DFT results

Mn$_2$GeN$_3$ (space group #36) / r²SCAN / calculated bandgap energy: 0.0 eV
In$_2$Bi$_3$ (space group #220) / r2SCAN, for the best-conducting or the mean polarisation / lowest plasmon excitation energy (polarization-averaged or polarized along the best-conducting direction): 12.64 eV
VCr$_3$SiB$_4$ (space group #44), spin-orbit: if heavy / r²SCAN / ρ$_{ph}$(300 K) along the most conductive axis: 20.56 μΩ-cm / electrical resistivity anisotropy ratio (max/min): 1.88 / phonon contribution to the resistivity at 77 K from Ziman's formula with the r2SCAN functional and any spin-orbit coupling (SOC) correction: 1.35 μΩ-cm / d ln ρ$_e$-ph/dT at T = 300 K (r2SCAN, SOC-corrected where applicable): 0.463 % per K / Drude relaxation time at 300 K (r2SCAN, with any spin-orbit correction): 17.8 fs / r2SCAN plasma energy including any spin-orbit correction: 3.05 eV
TlCuO (space group P41) / HSE06 / formation energy: -0.5 eV atom⁻¹